Computed values

low-density amorphous structure of InGaZnO4 at 4.75 grams per cubic centimetre, Ga atom (bonded to 4 O; 3.92 Å from the defect) at interstitial H (charge -1; as H on metal; nearest metals In at 1.9 Å, In at 2.1 Å, In at 2.8 Å, In at 2.8 Å and Zn at 2.9 Å); LAK on r2SCAN geometries (remark: such values missed their lab check; a learned potential made the glass; the structure isn't a minimum in HSE06; usually not the lowest form at this charge); quadrupole coupling C_Q of ⁷¹Ga 17.8 MHz